DFT results

LiAg3Cl4 [C2/m] by GGA-PBE → minimum optical phonon frequency ω_min at the Γ point (imaginary modes negative) 36.14 1/cm